Computed values

rev-vdW-DF2 predicts that the reaction Ru(MeCp)2* → Ru(cyclo[C(CH2)CHCHCHCH])(MeCp)* + H* on Ru(0001) precovered with 7.5 O per nm² (1.59 nm² surface supercell) (remark: this method missed its lab check on clean surfaces' barriers; the barrier may be too high, as the path starts above the reactants' lowest state; any barrier to entering the layer is left out) has an energy of the activated complex relative to the reactant in the gas phase of -0.53 eV.

HSE06 + transition-state theory with r²SCAN prefactors gives interstitial H in amorphous In-Si oxide (In:Si = 5:1) (mean over samples) (remark: a learned potential made the glass; the activation energy is too high, to judge by measurements on In-Ga-Zn oxides) a log D (base 10, D in cm²/s) for the +1 charge state at 100 °C of -19.2, a log D (base 10, D in cm²/s) for the +1 charge state at 200 °C of -15.4, a log D (base 10, D in cm²/s) for the +1 charge state at 300 °C of -13.0 and a log D (base 10, D in cm²/s) for the +1 charge state at 400 °C of -11.2.

r2SCAN gives an O atom (bonded to 2 In and 1 Ga; 3.69 Å from the defect) at interstitial H (charge +1; as a hydroxyl; nearest metals Zn at 2.4 Å, Zn at 2.5 Å, In at 2.6 Å, Ga at 2.6 Å and Ga at 2.8 Å) in amorphous oxide with a metal composition of In:Ga:Zn = 4:1:1 (remark: not checked against measurements; a learned potential made the glass; without the cell's charged background, about 0.2 eV higher per unit of positive charge; with the core hole its sign may differ) an initial-state O 1s binding energy relative to the average for oxygen in the defect-free film of -0.07 eV and an initial-state oxygen 1s core-electron binding energy minus that of the same atom without the defect of 0.10 eV.

binary-encounter-Bethe (BEB) theory on G0W0 levels//ωB97X-D3(BJ) predicts that gaseous Se(SiMe3) (name: (trimethylsilyl)selenium) (remark: not checked against measurements) has a ⟨σ_ion v⟩ for Maxwellian electrons at kT_e = 2 eV of 6.6e-16 m³/s, a ⟨σ_ion v⟩ for Maxwellian electrons at kT_e = 3 eV of 4.8e-15 m³/s, a ⟨σ_ion v⟩ for Maxwellian electrons at kT_e = 5 eV of 2.9e-14 m³/s and a ⟨σ_ion v⟩ for Maxwellian electrons at kT_e = 10 eV of 1.4e-13 m³/s.

PBEsol on rescaled r²SCAN geometries predicts that one additional C atom incorporated in an amorphous Ti35Si22N43 matrix (averaged over structural models, ZPE neglected) (remark: not checked against measurements; a cell of the glass isn't fully settled; the settled glass's own saddles weren't calculated, which makes the barrier unsure; for H in metallic glasses such barriers are mostly above the measured ones; a learned potential made the glass) has a permeation activation energy per atom relative to diamond of 2.42 eV.

PBEsol on rescaled r²SCAN geometries gives H trapped at a vacancy of W in tetragonal WSi2 [I4/mmm, no. 139] (remark: not checked against measurements) a log10 of the vacancy concentration per host atom required to trap 50% of the H at 100 °C of -9.3, a log10 of the vacancy concentration per host atom required to trap 50% of the H at 400 °C of -5.4 and a log10 of the vacancy concentration per host atom required to trap 50% of the H at 800 °C of -3.6.

r2SCAN predicts that a Ga atom (bonded to 4 O; 3.35 Å from the defect) at an O vacancy with one H 2.1 Å away (charge -1; as H on metal; the missing O was bonded to 3 Ga; the metals nearest to the vacant site are Ga at 1.7 Å, In at 1.7 Å, Ga at 2.7 Å, Ga at 3.3 Å and Ga at 3.4 Å) in In-Ga-O in the amorphous phase (In:Ga at. ratio 1:1) (remark: not checked against measurements; a learned potential made the glass; metals trap two of the electrons, and in HSE06 such forms are almost never as stable as charge +1; includes a lasting rearrangement of the glass; without the cell's charged background, about 0.2 eV higher per unit of positive charge; with the core hole its sign may differ) has an initial-state Ga 1s binding energy relative to the average for gallium in the defect-free film of 0.19 eV and an initial-state gallium 1s core-electron binding energy minus that of the same atom without the defect of 0.17 eV.

PBEsol ΔSCF on r²SCAN+rVV10 geometries gives a C atom (bonded to 2 H and 2 C; one of 2 alike) of intact adsorbed Ru(EtCp)2 on amorphous HfO2 with 6.7 F atoms/nm² (adsorbed at a surface density of 0.84 × 10¹⁴ per cm²) (remark: not checked against measurements; one small patch, and a learned potential made the glass; the surface is metastable, as it has a lower form) a core-level C 1s binding-energy shift (relative to C bonded to 2 H and 2 C in gaseous Ru(EtCp)2) of -0.28 eV.

r2SCAN predicts that a substitutional bismuth atom adjacent to a substitutional carbon atom in diamond cubic Si [Fd-3m, no. 227] (total magnetic moment 1 μB for q = 0 and 0 μB for q = -1) (remark: such barriers missed their lab check, and real ones can be far lower) has a classical electron-capture energy barrier from the crossing of the configuration-coordinate curves, initial charge 0 of 0.01 eV, an Eb (Marcus), electron capture, q = 0 of 0.01 eV and a Marcus barrier height for hole trapping at the defect with charge -1 of 0.95 eV.

LC-ωPBE-D3(BJ)/SMD//B3LYP-D4 gives the aqueous cleavage of the Si-N bond of Si(OH)3-NHSiH3 (a cluster model of silicon nitride) by acid hydrolysis with H3O⁺ (2 further explicit waters, etchant at 1 mol/L, associative path) (remark: this method missed its lab check; the change with temperature is unreliable; ωB97M-V's Si-N barriers are far below those from measured etch rates) a base-10 logarithm of the per-bond Eyring rate in s⁻¹ at 80 °C and an etchant concentration of 1 mol L⁻¹ of 5.8 and a base-10 logarithm of the per-bond Eyring rate in s⁻¹ at 160 °C and an etchant concentration of 1 mol L⁻¹ of 5.4.

CCSD(T)//ωB97X-D3(BJ) predicts that the dissociation of an isolated TaCl4(OH) molecule into TaCl3(OH) and Cl⁻ upon capture of a free electron (remark: not checked against measurements) has a 0 K thermochemical limit for the reaction of 0.29 eV.

r²SCAN+rVV10 gives the band of the S-H stretch of weakly hydrogen-bonded SH2 bonded to Zn (the higher in wavenumber of 2 such; one mode per cell) at the reacting site after the step S-H* + MoO2Cl2 → S-MoO2Cl* + HCl on (110) face of zinc-blende ZnS covered with one H2S per outermost zinc atom, with one in three molecules dissociated into SH and H (1.2 nm² supercell) (remark: not checked against measurements; the product may have lower forms) an IR intensity per cell with the field normal to the surface of 3.8 km/mol.

r²SCAN on HSE06 geometries gives a silicon-on-hafnium substitution adjacent to a tungsten-on-hafnium substitution in ordered Hf0.5Zr0.5O2 [Pc, no. 7] (polar orthorhombic phase, Hf and Zr in alternate (001) planes, charge -1, spin 3/2, about C1 symmetry, nucleus: O with 1 Zr at 2.09 Å, 1 W at 2.13 Å and 1 Hf at 2.14 Å, 2.13 Å from the atom with the most spin) a Voronoi spin population of the atom of 0.100 electrons.

rev-vdW-DF2 gives an ordered monolayer of the amine C12H27N (R-NH2 → RNH2*, R = dodecyl) on bare MgO(100) (remark: this kind of calculation missed its lab check) a most stable coverage by energy per molecule (among 3.25, 3.79 and 4.55) of 4.55 molecules/nm².

r²SCAN with HSE06 band edges gives W on Be's site in wurtzite BeO [P63mc] (remark: an unsure finite-size correction) a zero-phonon line (ZPL) for electron capture at q = +2 of 4.96 eV, a relaxation energy for electron capture in charge state +2 of 1.08 eV, a mean phonon energy ħω for electron capture at q = +2 of 108 meV, a lower bound to the Huang-Rhys S factor for electron capture at a centre in charge state +2 of 10.0, a configuration-coordinate crossing-point barrier for electron capture by the +2 charge state of 3.49 eV and a photoluminescence linewidth at 300 K for recombination of a conduction-band electron with the defect in charge state +2 of 0.82 eV.

PW6B95-D3(BJ)//ωB97X-D3(BJ) gives the gas-phase protolysis Ta((CH3)3CN)(N(CH3)2)3 + (CH3)2NNH2 → Ta(CH3N(CH3)NH)((CH3)3CN)(N(CH3)2)2 + HN(CH3)2 (remark: the same calculation in ωB97M-V missed its lab check on activation energies) a ΔH‡(298 K) relative to separated reactants on the singlet surface of 17.4 kJ mol⁻¹.

PBEsol ΔSCF on r²SCAN+rVV10 geometries gives a surface O atom (bonded to H and 2 Al; donating an H bond to O; 2.5 Å below the adsorbate-free surface's top heavy atom) beside intact adsorbed Hf(OEt)4 on amorphous Al2O3 with 7.2 OH per nm² (coverage 0.45 per nm²) (remark: its lab check passed, but had no case like this; one small patch, and a learned potential made the glass; the surface is metastable, as it has a lower form; a bond of the surface opens) a BE(O 1s) relative to E_vac of the surface prior to adsorption (single-line experimental calibration) of 537.83 eV and a ΔEB(O 1s) relative to the substrate line of 1.79 eV.

PBEsol ΔSCF on r²SCAN geometries gives Y on Ca's site next to a vacancy of F in CaF2 [Fm-3m] (charge 0, atom: F with 1 Y at 2.32 Å and 3 Ca at 2.40 to 2.41 Å, 2.3 Å from the defect) (remark: such values missed their lab check, which had only other elements) a F 1s core-level shift (CLS) referenced to the ideal bulk crystal of 0.21 eV.

RPBE-D3//r²SCAN+rVV10 gives SiH2Cl2 adsorption complex on hydroxylated m-ZrO2(-111) (2.3 terminal OH/nm², 2.3 bridging OH/nm², 2.3 H2O/nm²) (coverage 0.75 per nm², reacted: split into SiH2 (on O) and 2 × Cl (on Zr), 2 Si-Cl bonds opened) (remark: not checked against measurements; other products may be lower) an adsorption energy of the reacted state relative to the gas-phase molecule (negative if exothermic) of -1.37 eV.

optB86b-vdW gives a bilayer of PtSSe (S-Pt-Se from the bottom) on HfS2 in AbC AbC stacking (sites lettered from the bottom, anions in capitals, strained to a common lattice) (remark: not checked against measurements) an electrostatic potential step Δφ across the slab (vacuum above minus below) of 568.8 mV, an in-plane rigid-layer mode frequency of 19.6 cm⁻¹ and an ω_LBM (rigid layers) of 30.0 cm⁻¹.

ωB97M-V//ωB97X-D3(BJ) gives the gas-phase dissociative ionization e⁻ + Se(NH2)(NHtBu) → Se(NHtBu) + NH2⁺ + 2 e⁻ (remark: not checked against measurements) a 0 K thermochemical limit for the reaction of 13.32 eV.

HISS predicts that Zn replacing a dangling-bond Al atom whose three back-bonds go to N, near the Si3N4/Al0.25Ga0.75N interface on the polar faces of Al0.25Ga0.75N (depth 0.7 Å in Al0.25Ga0.75N from interface 1 between metal-polar (0001) Al0.25Ga0.75N and Si3N4) (remark: one site in one model; shallow levels aren't counted) has a charge state with the lowest formation energy at every Fermi level in the Al0.25Ga0.75N gap of 0.00 e.

r²SCAN-D4/SMD//B3LYP-D4 with no outer waters predicts that the equilibrium [TaO(C6H4O2)(OH)2(H2O)]⁻ + C6H6O2 ⇌ [Ta(C6H4O2)2(OH)2]⁻ + 2 H2O in aqueous solution (ligand, in any protonation state: catecholate) (remark: not checked against measurements, and ωB97M-V/SMD's mean absolute error on binding constants is 9.3 log units) has a decimal logarithm of the equilibrium constant K at 25 °C of 8.3.

r²SCAN+rVV10//rev-vdW-DF2 predicts that the loss of one H atom from adsorbed CH3CH2CH2CH to the Co/Si-terminated CoSi2(110) surface, leaving CH3CH2CH2C* and H* (remark: not checked against measurements) has a ΔEr (each adsorbed species calculated separately) of 0.23 eV.